{"compound": "ZrTiP₂O", "space_group": "C2/m", "method": "r²SCAN", "density [g/cm³]": 4.157, "mean distance to the nearest neighbour [Å]": 2.186, "lattice constant a [Å]": 11.06, "lattice constant b [Å]": 5.107, "lattice constant c [Å]": 7.048, "β of the conventional cell [°]": 119.4}
{"compound": "In2Al2PBi3", "space_group": "P-4m2", "method": "r²SCAN", "density [g/cm³]": 6.125, "mean distance to the nearest neighbour [Å]": 2.700, "lattice constant a [Å]": 4.481, "lattice constant c [Å]": 12.71, "mean distance from the Bi site to its 4 nearest neighbours [Å]": 2.789}
{"compound": "ZnSnN₂", "space_group": "R3̄m", "method": "r²SCAN", "density [g/cm³]": 7.837, "mean distance to the nearest neighbour [Å]": 2.224, "lattice constant a [Å]": 3.172, "lattice constant c [Å]": 15.47, "mean distance from the Sn site to its 6 nearest neighbours [Å]": 2.208}
{"compound": "ScAlN2", "space_group": "C2/m", "method": "PBEsol", "density [g/cm³]": 4.225, "mean distance to the nearest neighbour [Å]": 2.093, "lattice constant a [Å]": 10.03, "lattice constant b [Å]": 3.022, "lattice constant c [Å]": 5.259, "β of the conventional cell [°]": 99.47}
{"compound": "TiTe₂", "space_group": "Fd3̄m", "method": "r²SCAN", "density [g/cm³]": 5.888, "mean distance to the nearest neighbour [Å]": 2.782, "lattice constant a [Å]": 11.10, "mean distance from the Te site to its 3 nearest neighbours [Å]": 2.782, "measured": "TiTe2 (P-3m1): density = 6.24 g/cm³"}
{"compound": "CaCu", "space_group": "Cmcm", "method": "r²SCAN", "density [g/cm³]": 3.651, "mean distance to the nearest neighbour [Å]": 2.716, "lattice constant a [Å]": 4.141, "lattice constant b [Å]": 10.74, "lattice constant c [Å]": 4.241, "mean distance from the Cu site to its 9 nearest neighbours [Å]": 2.943, "measured": "CaCu (α, Pnma): density = 3.52 g/cm³ (X-ray diffraction)"}
{"compound": "LiCaAs", "space_group": "P6₃/mmc", "method": "r²SCAN", "density [g/cm³]": 3.264, "mean distance to the nearest neighbour [Å]": 2.726, "lattice constant a [Å]": 4.359, "lattice constant c [Å]": 7.538, "mean distance from the Ca site to its 12 nearest neighbours [Å]": 3.144}
{"compound": "BaCuGa", "space_group": "P6̄m2", "method": "r²SCAN", "density [g/cm³]": 5.602, "mean distance to the nearest neighbour [Å]": 2.851, "lattice constant a [Å]": 4.381, "lattice constant c [Å]": 4.826, "mean distance from the Cu site to its 3 nearest neighbours [Å]": 2.529}
{"compound": "BaLa₃Zn₂", "space_group": "P4mm", "method": "PBEsol", "density [g/cm³]": 6.139, "mean distance to the nearest neighbour [Å]": 3.185, "lattice constant a [Å]": 3.832, "lattice constant c [Å]": 12.61, "mean distance from the La site to its first shell of neighbours [Å]": 3.436}
{"compound": "Y₃LiNiCuAl₃", "space_group": "P6̄", "method": "r²SCAN", "density [g/cm³]": 4.510, "mean distance to the nearest neighbour [Å]": 2.722, "lattice constant a [Å]": 7.033, "lattice constant c [Å]": 4.099, "mean distance from the Li site to its 9 nearest neighbours [Å]": 2.946}
{"compound": "Rb3AsO4", "space_group": "P63", "method": "PBEsol", "density [g/cm³]": 3.144, "mean distance to the nearest neighbour [Å]": 2.067, "lattice constant a [Å]": 9.099, "lattice constant c [Å]": 5.824, "mean distance from the Rb site to its 3 nearest neighbours [Å]": 2.787}
{"compound": "SnAs₂Se₂Te₂", "space_group": "R3m", "method": "rVV10", "density [g/cm³]": 5.774, "mean distance to the nearest neighbour [Å]": 2.851, "lattice constant a [Å]": 4.139, "lattice constant c [Å]": 39.64, "mean distance from the As site to its first shell of neighbours [Å]": 2.840}
{"compound": "Hg₄Se₃S", "space_group": "P4̄3m", "method": "PBEsol", "density [g/cm³]": 7.910, "mean distance to the nearest neighbour [Å]": 2.600, "lattice constant a [Å]": 6.081, "mean distance from Se to its 4 nearest neighbours [Å]": 2.656, "mean distance from S to its 4 nearest neighbours [Å]": 2.567}
{"compound": "TiMoP", "space_group": "Pmmn", "method": "PBEsol", "density [g/cm³]": 6.726, "mean distance to the nearest neighbour [Å]": 2.470, "lattice constant a [Å]": 3.283, "lattice constant b [Å]": 3.938, "lattice constant c [Å]": 6.674, "mean distance from the Mo site to its 8 nearest neighbours [Å]": 2.585}
{"compound": "BeHgS₂", "space_group": "R3m", "method": "r²SCAN", "density [g/cm³]": 5.768, "mean distance to the nearest neighbour [Å]": 2.202, "lattice constant a [Å]": 3.755, "lattice constant c [Å]": 19.36, "mean distance from the Be site to its 5 nearest neighbours [Å]": 2.514}
{"compound": "Mg₂ZnO₃", "space_group": "Cmc2₁", "method": "r²SCAN", "density [g/cm³]": 3.800, "mean distance to the nearest neighbour [Å]": 1.965, "lattice constant a [Å]": 9.781, "lattice constant b [Å]": 5.644, "lattice constant c [Å]": 5.129, "mean distance from Zn to its 4 nearest neighbours [Å]": 1.986}
{"compound": "SnPb3CGe3", "space_group": "P3m1", "method": "r²SCAN", "density [g/cm³]": 7.312, "mean distance to the nearest neighbour [Å]": 2.562, "lattice constant a [Å]": 4.239, "lattice constant c [Å]": 14.16, "mean distance from the Pb site to its first shell of neighbours [Å]": 2.640}
{"compound": "Ba₃Bi₂", "space_group": "R3̄", "method": "r²SCAN", "density [g/cm³]": 5.870, "mean distance to the nearest neighbour [Å]": 3.532, "lattice constant a [Å]": 10.47, "lattice constant c [Å]": 22.24, "mean distance from the Ba site to its first shell of neighbours [Å]": 3.893}
{"compound": "Zr4N3", "space_group": "R-3m", "method": "r²SCAN", "density [g/cm³]": 6.959, "mean distance to the nearest neighbour [Å]": 2.284, "lattice constant a [Å]": 3.263, "lattice constant c [Å]": 31.59, "mean distance from the Zr site to its first shell of neighbours [Å]": 2.294}
{"compound": "YTa₂Ge₂", "space_group": "I4/mmm", "method": "r²SCAN", "density [g/cm³]": 10.21, "mean distance to the nearest neighbour [Å]": 2.677, "lattice constant a [Å]": 4.027, "lattice constant c [Å]": 11.96, "mean distance from the Y site to its 8 nearest neighbours [Å]": 3.104}
{"compound": "YZn₃Ga₄", "space_group": "P4/mmm", "method": "r²SCAN", "density [g/cm³]": 6.548, "mean distance to the nearest neighbour [Å]": 2.571, "lattice constant a [Å]": 4.303, "lattice constant c [Å]": 7.723, "mean distance from the Zn site to its first shell of neighbours [Å]": 2.516}
{"compound": "zinc-blende HgSe", "space_group": "F4̄3m", "system": "(110) biaxial strain, ε = +2%", "method": "r²SCAN", "density [g/cm³]": 7.706, "mean distance to the nearest neighbour [Å]": 2.695, "shortest distance from Se to its first shell of neighbours [Å]": 2.695, "longest distance from Se to its first shell of neighbours [Å]": 2.698, "strain normal to the (110) plane [%]": -2.037, "measured": "unstrained HgSe (F-43m): density = 8.25 g/cm³ (300 K)"}
{"compound": "InAl3As3N", "space_group": "Pm", "method": "r²SCAN", "density [g/cm³]": 4.455, "mean distance to the nearest neighbour [Å]": 2.225, "lattice constant a [Å]": 6.264, "lattice constant b [Å]": 3.828, "lattice constant c [Å]": 6.754, "β of the conventional cell [°]": 90.03}
{"compound": "Sr₂Ga₃Al₄Si", "space_group": "P4̄m2", "method": "r²SCAN", "density [g/cm³]": 4.098, "mean distance to the nearest neighbour [Å]": 2.748, "lattice constant a [Å]": 4.450, "lattice constant c [Å]": 10.65, "mean distance from the Ga site to its first shell of neighbours [Å]": 2.621}